First-principles data

We ran r²SCAN+rVV10 on HfCl4 on dehydrated amorphous SiO2 with strained, exposed Si and 1.4 free OH/nm² (intact molecule, surface coverage 0.69 nm^-2) (remark: one small patch, and a learned potential made the glass; the surface is metastable, as it has a lower form; at best metastable, as a reacted form is lower in r2SCAN+rVV10) and found that its closest bonding distance of adsorbate Hf to surface O is 2.29 Å, its O-H(surf)···Cl hydrogen bond length (shortest, H···Cl) is 2.40 Å and its largest change in Hf–Cl bond distance upon adsorption is 0.060 Å.
When Hf(OiPr)4 adsorbed on Ru(0001), with a quarter layer of O in hcp hollows (2×2) (coverage 0.57 per nm², intact) is calculated with vdW-DF2, the closest bonding distance of adsorbate Hf to surface O is 2.25 Å.
We ran vdW-DF2 on HfI4 adsorbed on bare RuO2(110) (coverage 0.85 per nm², intact) (remark: at best metastable, as a reacted form is lower in r2SCAN+rVV10) and found that its closest bonding distance of adsorbate Hf to surface O is 2.08 Å.
We ran r²SCAN+rVV10 on Hf(NMe2)4 adsorbed on amorphous InGaZnO4 with 6.9 OH per nm² (intact molecule, surface coverage 0.86 nm^-2) (remark: one small patch, and a learned potential made the glass; the surface is metastable, as it has a lower form) and found that its closest bonding distance of adsorbate Hf to surface O is 2.16 Å, its closest bonding distance of adsorbate N to surface Ga is 1.99 Å, its O-H(surf)···N hydrogen bond length (shortest, H···N) is 1.83 Å, its largest change in Hf–N bond distance upon adsorption is 0.223 Å and its largest change in C–N bond distance upon adsorption is 0.025 Å.
We ran r²SCAN+rVV10 on Hf(NEt2)4 adsorbed on bare Cu2O(111) (intact molecule, surface coverage 0.81 nm^-2) and found that its closest bonding distance of adsorbate Hf to surface O is 2.21 Å, its closest bonding distance of adsorbate N to surface Cu is 1.96 Å, its closest bonding distance of adsorbate H to surface Cu is 1.68 Å, its largest change in Hf–N bond distance upon adsorption is 0.247 Å, its largest change in C–H bond distance upon adsorption is 0.081 Å and its largest change in C–N bond distance upon adsorption is 0.036 Å.
When Hf(OiPr)4 adsorbed on TiN(111), with a full layer of O in the places of the next N, and H on one O in three (intact molecule, surface coverage 0.62 nm^-2) is calculated with vdW-DF2 (remark: an idealized termination), the closest bonding distance of adsorbate Hf to surface O is 2.32 Å.
When HfCp(NMe2)3 adsorbed on bare α-MoO3(010) (intact molecule, surface coverage 0.77 nm^-2) is calculated with r²SCAN+rVV10 (remark: the gap nearly closes, so it's sensitive to the cell and method), the closest bonding distance of adsorbate Hf to surface O is 2.29 Å, the largest change in Hf–N bond distance upon adsorption is 0.124 Å and the largest change in Hf–C bond distance upon adsorption is -0.046 Å.